Simulation summary

compound	symmetry	system	method	remark	result	measured
Cd3ZnS4	I-42m	temperature: 300	Boltzmann equation in r2SCAN+rVV10	-	direction-averaged lattice thermal conductivity κL at 300 K from dispersion-corrected r2SCAN 8.12 W/m·K; κ_lat along the lowest-conductivity axis (T = 300 K, BTE, r²SCAN) 7.53 W/m·K; ratio of κL in the most conductive direction to that in the least conductive at 300 K (Boltzmann transport, r²SCAN) 1.12; average phonon broadening relative to mode frequency at 300 K from the BTE with the r2SCAN functional 0.88 %; fraction of the phonon thermal conductivity carried by interband tunneling at 300 K (r2SCAN BTE) 1.18 %	-
MgSiAsP	Cc	temperature: 300	Boltzmann equation in r2SCAN+rVV10	-	direction-averaged lattice thermal conductivity κL at 300 K from dispersion-corrected r2SCAN 18.1 W/m·K; κ_lat along the lowest-conductivity axis (T = 300 K, BTE, r²SCAN) 16.66 W/m·K; ratio of κL in the most conductive direction to that in the least conductive at 300 K (Boltzmann transport, r²SCAN) 1.21; average phonon broadening relative to mode frequency at 300 K from the BTE with the r2SCAN functional 0.70 %; fraction of the phonon thermal conductivity carried by interband tunneling at 300 K (r2SCAN BTE) 0.00 %	-
tetragonal CaGa₂Te₄	I422	temperature: 300	Boltzmann equation in r2SCAN+rVV10	-	direction-averaged lattice thermal conductivity κL at 300 K from dispersion-corrected r2SCAN 1.39 W/m·K; κ_lat along the lowest-conductivity axis (T = 300 K, BTE, r²SCAN) 0.86 W/m·K; ratio of κL in the most conductive direction to that in the least conductive at 300 K (Boltzmann transport, r²SCAN) 2.85; average phonon broadening relative to mode frequency at 300 K from the BTE with the r2SCAN functional 2.78 %; fraction of the phonon thermal conductivity carried by interband tunneling at 300 K (r2SCAN BTE) 6.44 %	-
monoclinic In₅As₃Se₃	Cm	temperature: 300	Boltzmann equation in r2SCAN+rVV10	-	direction-averaged lattice thermal conductivity κL at 300 K from dispersion-corrected r2SCAN 5.1 W/m·K; κ_lat along the lowest-conductivity axis (T = 300 K, BTE, r²SCAN) 4.12 W/m·K; ratio of κL in the most conductive direction to that in the least conductive at 300 K (Boltzmann transport, r²SCAN) 1.40; average phonon broadening relative to mode frequency at 300 K from the BTE with the r2SCAN functional 1.00 %; fraction of the phonon thermal conductivity carried by interband tunneling at 300 K (r2SCAN BTE) 1.00 %	-
tetragonal Li₂MgF₄	P4₁22	temperature: 300	Boltzmann equation in r2SCAN+rVV10	-	direction-averaged lattice thermal conductivity κL at 300 K from dispersion-corrected r2SCAN 5.29 W/m·K; κ_lat along the lowest-conductivity axis (T = 300 K, BTE, r²SCAN) 5.11 W/m·K; ratio of κL in the most conductive direction to that in the least conductive at 300 K (Boltzmann transport, r²SCAN) 1.11; average phonon broadening relative to mode frequency at 300 K from the BTE with the r2SCAN functional 2.72 %; fraction of the phonon thermal conductivity carried by interband tunneling at 300 K (r2SCAN BTE) 15.60 %	-
tetragonal Cu₂HgGeTe₄	I4̄	temperature: 300	Boltzmann equation in r2SCAN+rVV10	without scattering by electrons	direction-averaged lattice thermal conductivity κL at 300 K from dispersion-corrected r2SCAN 2.24 W/m·K; κ_lat along the lowest-conductivity axis (T = 300 K, BTE, r²SCAN) 2.01 W/m·K; ratio of κL in the most conductive direction to that in the least conductive at 300 K (Boltzmann transport, r²SCAN) 1.17	-
trigonal MnHfI₆	P3̄1c	temperature: 300	Boltzmann equation in r2SCAN+rVV10	without scattering by spins	direction-averaged lattice thermal conductivity κL at 300 K from dispersion-corrected r2SCAN 0.754 W/m·K; κ_lat along the lowest-conductivity axis (T = 300 K, BTE, r²SCAN) 0.41 W/m·K; ratio of κL in the most conductive direction to that in the least conductive at 300 K (Boltzmann transport, r²SCAN) 2.29	-
CuCd2GaTe4	I-4	temperature: 300	Boltzmann equation in r2SCAN+rVV10	-	direction-averaged lattice thermal conductivity κL at 300 K from dispersion-corrected r2SCAN 4.63 W/m·K; κ_lat along the lowest-conductivity axis (T = 300 K, BTE, r²SCAN) 4.33 W/m·K; ratio of κL in the most conductive direction to that in the least conductive at 300 K (Boltzmann transport, r²SCAN) 1.11; average phonon broadening relative to mode frequency at 300 K from the BTE with the r2SCAN functional 1.80 %; fraction of the phonon thermal conductivity carried by interband tunneling at 300 K (r2SCAN BTE) 2.00 %	-
CaGd2Te4	C2/m	temperature: 300	Boltzmann equation in r2SCAN+rVV10	without scattering by spins	direction-averaged lattice thermal conductivity κL at 300 K from dispersion-corrected r2SCAN 2.91 W/m·K; κ_lat along the lowest-conductivity axis (T = 300 K, BTE, r²SCAN) 1.92 W/m·K; ratio of κL in the most conductive direction to that in the least conductive at 300 K (Boltzmann transport, r²SCAN) 2.14	-
rhombohedral Pb₂EuI₆	R3̄m	-	Boltzmann equation in r2SCAN+rVV10	without scattering by spins	direction-averaged lattice thermal conductivity κL at 300 K from dispersion-corrected r2SCAN 0.674 W/m·K	-
orthorhombic MgZn₃O₄	Pmn2₁	temperature: 300	Boltzmann equation in r2SCAN+rVV10	-	direction-averaged lattice thermal conductivity κL at 300 K from dispersion-corrected r2SCAN 26.7 W/m·K; κ_lat along the lowest-conductivity axis (T = 300 K, BTE, r²SCAN) 24.86 W/m·K; ratio of κL in the most conductive direction to that in the least conductive at 300 K (Boltzmann transport, r²SCAN) 1.22; average phonon broadening relative to mode frequency at 300 K from the BTE with the r2SCAN functional 1.00 %; fraction of the phonon thermal conductivity carried by interband tunneling at 300 K (r2SCAN BTE) 1.00 %	-
sphalerite ZnTe	-	temperature: 300	Boltzmann equation in r2SCAN+rVV10	-	direction-averaged lattice thermal conductivity κL at 300 K from dispersion-corrected r2SCAN 20.56 W/m·K; κ_lat along the lowest-conductivity axis (T = 300 K, BTE, r²SCAN) 20.56 W/m·K; ratio of κL in the most conductive direction to that in the least conductive at 300 K (Boltzmann transport, r²SCAN) 1.00; average phonon broadening relative to mode frequency at 300 K from the BTE with the r2SCAN functional 1.10 %; fraction of the phonon thermal conductivity carried by interband tunneling at 300 K (r2SCAN BTE) 1.00 %	thermal conductivity 0.18 W/(cm K) (300 K, lattice part)